DFT results

loss of one Cl atom from adsorbed SiClN(CH3)2 to the surface, forming SiN(CH3)2* and Cl*, on Si-terminated WSi2(112) in the tetragonal phase by harmonic transition-state theory on r2SCAN+rVV10//rev-vdW-DF2 (remark: the same calculation in rev-vdW-DF2 missed its lab check on barriers) => log10(kf/s⁻¹) at 200 °C 7.4, log10(kf/s⁻¹) at 300 °C 8.3, log10(kf/s⁻¹) at 400 °C 9.0, 300 °C reverse rate constant per site at unit coverages, log10(k/s⁻¹) 6.7
the reaction CH3CHC* + O* → CH2CHC* + OH* on Co(0001) by harmonic transition-state theory on optB88-vdW//rev-vdW-DF2 (remark: the same calculation in rev-vdW-DF2 missed its lab check on barriers) => log10 of the forward reaction rate per site in s⁻¹ at unit coverages and 200 °C 2.6, log10 of the forward reaction rate per site in s⁻¹ at unit coverages and 300 °C 4.4, log10 of the forward reaction rate per site in s⁻¹ at unit coverages and 400 °C 5.6, 300 °C reverse rate constant per site at unit coverages, log10(k/s⁻¹) 7.9
transfer of a single chlorine atom from adsorbed Al(CH3CH(CH3)O)Cl2 to the aluminum-terminated Al3Ti(110) surface leaving adsorbed Al(CH3CH(CH3)O)Cl by harmonic transition-state theory on RPBE//rev-vdW-DF2 => log10(kf/s⁻¹) at 200 °C 10.2, log10(kf/s⁻¹) at 300 °C 10.6, log10(kf/s⁻¹) at 400 °C 10.9, 300 °C reverse rate constant per site at unit coverages, log10(k/s⁻¹) 11.8, log10 of the fraction of gas-phase collisions with the surface that lead to reaction at 300 °C 0.0
reaction Ti(N(CH3)2)* + H* → Ti* + HN(CH3)2* on N/Ti-terminated TiN(100) by harmonic transition-state theory on optB88-vdW//rev-vdW-DF2 (remark: the same calculation in rev-vdW-DF2 missed its lab check on barriers; the saddle is only one stage's, and another may be higher; DFT didn't follow the whole path) => log10 of the forward reaction rate per site in s⁻¹ at unit coverages and 200 °C -2.1, log10 of the forward reaction rate per site in s⁻¹ at unit coverages and 300 °C 0.8, log10 of the forward reaction rate per site in s⁻¹ at unit coverages and 400 °C 2.8, 300 °C reverse rate constant per site at unit coverages, log10(k/s⁻¹) 8.1